{"compound": "Zr₃Hf₂C₂N₃", "space_group": "Cm", "system": "neutral vacant N site (site 2 of 3), 30-atom supercell, elemental reference states", "method": "r²SCAN-L", "remark": "doubtful: it includes the strain energy of another functional's geometry", "formation energy [eV]": 3.62}
{"compound": "Hf2Ge", "space_group": "I4/mcm", "system": "Li substituting for Ge, 1 in 8", "method": "HSE", "density of states within about 0.4 eV of the Fermi level [states/eV per atom]": 0.426}
{"compound": "α-nickel monosulfide(101̄0)", "space_group": "P6₃/mmc", "system": "11.8 Å thick layer", "method": "r²SCAN", "work function [eV]": 5.50}
{"compound": "Nb₂Si(100)", "space_group": "I4/mcm", "system": "6.1 Å thick layer", "method": "r²SCAN+SOC", "density of states within about 0.2 eV of the Fermi level [states/eV per atom]": 1.454}